Computed values

Compound, Symmetry, Case, Functional, Remark, Result, experiment
tetragonal Ni5Pt2Co, #139, -, PET-OMat-S (machine-learned potential), -, atomic volume 12.1 Å^3/atom, -
orthorhombic Pt2Mo, #71, +1% biaxial strain in the (010) plane, MS-PBEl, -, computed bandgap energy 0.00 eV, -
monoclinic Ca4Mg2As2BiSb, #8, "+1% uniaxial strain along [001], other dimensions held", SevenNet-0 (machine-learned potential), -, "strain-induced change in total energy 0.450 meV atom⁻¹; σ (uniaxial, tension positive) 0.507 GPa", -
monoclinic GaBiAg2Se4, #12, -, PBEsol, -, atomic volume 21.6 Å^3/atom, -
A15 RhCr3, -, +0.5% biaxial strain in the (001) plane, HSE06, -, density of states within about 0.2 eV of the Fermi energy 0.792 states/eV per atom; strain-induced change in total energy 1.045 meV atom⁻¹; average in-plane stress (tensile positive) 2.940 GPa, -
Sc2TlSe, R3m, -, r2SCAN, -, density of states within about 0.2 eV of the Fermi energy 0.628 states/eV per atom; average band velocity magnitude at EF 3.527 10⁵ m/s, -
rhombohedral COS (carbon oxysulfide), #160, -, GW (G0W0 from r2SCAN), -, computed bandgap energy 8.88 eV, -
monoclinic AgYSe2, #12, "+3% biaxial strain in the (100) plane, other dimensions held", r2SCAN, -, mean nearest-neighbour distance 2.733 angstrom; minimum first-shell coordination distance d_min of Ag 2.654 angstrom; longest Ag–X distance (X = first-shell neighbor) 3.007 angstrom, -
RbBrF2, R-3m, -, SOGGA, -, elastic stiffness c44 -1.12 GPa, -
orthorhombic ordered Ta0.5Nb0.5Pd2, #65, "+2% biaxial strain in the (001) plane, other dimensions held", HSEsol, -, computed bandgap energy 0.00 eV, -
monoclinic Zr2S3, #12, -, r2SCAN, -, atomic volume 20.5 Å^3/atom, -
trigonal HfFr2H6, #164, -, PET-MAD-S 1.6+D3(BJ) (machine-learned potential), -, enthalpy of formation -0.13 eV per atom, -
MnCu3Te4, P-43m, -, HSE06, -, computed bandgap energy 0.00 eV, -
tetragonal TcCaBa2O6, #87, -, AM05, doubtful: it includes the strain energy of another functional's geometry, enthalpy of formation -2.54 eV per atom, -
tetragonal ZnCo6Ge, #123, no spin, rev-vdW-DF2, doubtful: it includes the strain energy of another functional's geometry, energy relative to the ferromagnetically initialized state 151.6 meV per Co atom, -
tetragonal Pb2TiCaO6, #99, +1.5% biaxial strain in the (001) plane, PBEsol, -, me* 0.35 m0, -
hexagonal CoRuMo, #194, -, PBEsol, -, atomic volume 12.8 Å^3/atom, -
trigonal Ag2CaSe2, #164, -, r2SCAN, -, atomic volume 23.2 Å^3/atom, -
AgAuZnSiSe4, I-4, -, MS2, -, computed bandgap energy 0.36 eV, -
cubic RhRbCs2O6, #225, -1% biaxial strain in the (001) plane, LDA, -, computed bandgap energy 0.00 eV, -
monoclinic BiAlO3, #12, -, r2SCAN, -, computed minimum direct band gap 3.309 eV, -
Zn2CrO4, C2/c, -, PBEsol, -, net spin moment 0.29 μ_B/atom, -
trigonal IrRu2O6, #164, "+1.6% biaxial strain in the (0001) plane, other dimensions held", HSE06, -, computed bandgap energy 0.00 eV, -
monoclinic Sn2AgNi, #11, -, PET-OMat-S (machine-learned potential), doubtful: it relaxed to a cell whose proportions differ from the given one's by over 8%, enthalpy of formation -0.02 eV per atom, -
orthorhombic Pt5Mo3, #25, -, SG4, -, density of states within about 0.2 eV of the Fermi energy 0.892 states/eV per atom, -
orthorhombic Mg3Sb2O8, #64, -, DD-PBE0, -, computed bandgap energy 4.30 eV, -
6H-ZnS, P63mc, "+3% uniaxial strain along [11-20], other dimensions held", HSE06, -, computed bandgap energy 3.16 eV, "unstrained ZnS (6H, P63mc): band gap = 3.84 eV"
orthorhombic Co2Ge (dicobalt germanide), #62, -, PBEsol+DMFT, -, computed bandgap energy 0.00 eV, "Co2Ge (hexagonal, P63/mmc): band gap = 0 eV (metallic, no gap)"
wolframite-type nickel(II) molybdate, #13, -, PBEsol+DMFT, -, maximum dynamically screened moment of a d shell in the paramagnetic state 1.837 Bohr magnetons; max. d-shell μ_inst 1.887 Bohr magnetons, -
orthorhombic Sn2Te2Se, #36, -, SevenNet-l3i5 (machine-learned potential), -, enthalpy of formation -0.28 eV per atom, -
tetragonal Al5Co2Mn, #139, -, LDA, doubtful: it includes the strain energy of another functional's geometry, enthalpy of formation -0.40 eV per atom, -
orthorhombic ordered Ta2.5Nb2.5Mn, #25, Pmm2 order with 52% unlike pairs, r2SCAN, -, ρ 12.19 g cm⁻³; mean nearest-neighbour distance 2.692 angstrom; a-axis length 3.222 angstrom; unit-cell parameter b 4.668 angstrom; lattice parameter c 13.40 angstrom, -